Computed values

compound	space group	system	theory	ΔHf [eV atom⁻¹]	measured
P (phosphorus)	No. 63	nonmagnetic calculation	HSEsol	0.00	P (red, triclinic): formation enthalpy -17.6 kJ/mol (298 K)